Crystal & Space group & Case & Theory & Band gap by G0W0 from r2SCAN+U with spin-orbit coupling [eV] & Splitting of the conduction edge between the spins by G0W0 from r2SCAN+U with spin-orbit coupling [eV] \\
\hline
ScV$_{2}$O$_{6}$ & Cm & start: r²SCAN+U & G0W0@r2SCAN+U with spin-orbit coupling & 1.38 & 0.06 \\